Computed values

Li3AgI4 (Pmn21)
functional: r2SCAN+rVV10
calculated electronic band gap: 3.81 eV

Cu2Hg3S4 (P-1)
functional: HSE06 hybrid DFT
calculated electronic band gap: 0.57 eV

CsAgAu2S2 (C2/m)
functional: r2SCAN meta-GGA
theoretical density: 6.38 g/cc
E_compound − E_competing phases: -10 meV atom⁻¹
cohesive energy: 3.29 eV per atom

NbNi2Be3 (P6/mmm)
functional: r2SCAN meta-GGA
shear modulus G: 119 GPa
modulus of elasticity: 294 GPa

KMn2O4 (P21/m)
functional: r2SCAN+U
theoretical density: 3.75 g/cc
E_compound − E_competing phases: 8 meV atom⁻¹

spherocobaltite (CoCO3)
functional: r2SCAN meta-GGA
net spin moment: 0.00 μB/atom

Na2C2 (P21/c)
functional: r2SCAN meta-GGA
calculated electronic band gap: 3.79 eV

BaSrCaP2 (P3m1)
functional: r2SCANh
E_compound − E_competing phases: 17 meV atom⁻¹

CuThNTe (P4/nmm)
functional: r2SCAN+D4
theoretical density: 9.06 g/cc
E_compound − E_competing phases: 11 meV atom⁻¹

TaON (R-3m)
functional: r2SCAN meta-GGA
theoretical density: 11.49 g/cc
E_compound − E_competing phases: 305 meV atom⁻¹
cohesive energy: 7.04 eV per atom

K2MnOF4 (P4/mmm)
functional: r2SCANh
heat of formation: -2.77 eV per atom

Mg5TeO6(TeO3)2 (P1)
functional: r2SCAN+rVV10
theoretical density: 4.47 g/cc
E_compound − E_competing phases: 45 meV atom⁻¹
cohesive energy: 4.67 eV per atom